Computed values

With r2SCAN, we obtain for the (010) surface of Na4TlI5 (space group Immm) (13.2 Å film) an ionization potential of 5.81 eV.

Calculations on a Hg_{Cd} center (site 4 of 4) in Cd₄Zn₄SSe₇ (space group Pm) (1 out of 8) with r2SCAN yield a substitution energy of 1.05 eV.